When the band of the O-H stretch of hydrogen-bonded OH bonded to Hf and Si (one mode per cell) at the reacting site before the step O-H* + O-HfCl3* → (O)2HfCl2* + HCl (earlier: HfCl4 binds at O-H and loses Cl as HCl) on a-SiO2 terminated by OH at an areal density of 4.1 nm⁻² (supercell cross-section 1.5 nm²) is calculated with DFT (PBEsol) (remark: not checked against measurements; one small patch, and a learned potential made the glass), the surface-normal component of the infrared intensity per cell is 81 km/mol.

When the band of the Si-Cl stretch of Cl bonded to Si (one mode per cell) at the reacting site before the step SiCl2(g) + Cl* → SiCl3* (at a surface Si atom) on Cl-covered Si(110) (1.3 nm² cell) is calculated with rev-vdW-DF2 (remark: not checked against measurements), the surface-normal component of the infrared intensity per cell is 6.1 km/mol.

When the band of the bend of NH bonded to two Si (mixed with the wag of NH2 bonded to Si; torsion of NH2 bonded to Si; the 3rd highest in wavenumber of 3 such; one mode per cell) at the reacting site after the step Mo(CO)6 → Mo(CO)5* + CO on β-Si3N4(0001) covered with NH2 (6.0 nm⁻²) and NH (6.0 nm⁻²) (supercell cross-section 1.5 nm²) is calculated with r2SCAN+rVV10 (remark: not checked against measurements; the product may have lower forms), the surface-normal component of the infrared intensity per cell is 3.7 km/mol.

When the band of the O-H stretch of OH bonded to two Al (the lower in wavenumber of 2 such; one mode per cell) at the reacting site before the step O-H* + SiMe3(NMe2) → O-SiMe3* + HNMe2 on hydroxylated α-Al2O3(0001) surface with 15.3 bridging OH groups per nm² (supercell cross-section 1.4 nm²) is calculated with DFT (PBEsol) (remark: not checked against measurements), the surface-normal component of the infrared intensity per cell is 6.8 km/mol.

We ran r2SCAN+rVV10 on the band of the N-H stretch of NH bonded to Al and Hf (one mode per cell) at the reacting site after the step N-H* + Hf(NMe2)4 → N-Hf(NMe2)3* + HNMe2 on AlN(10-10) fully covered with Al–NH2 and N–H groups (one adsorbate per top-layer Al or N) (supercell cross-section 0.9 nm²) (remark: not checked against measurements; noisy force constants; the product may have lower forms) and found that its surface-normal component of the infrared intensity per cell is 0.7 km/mol.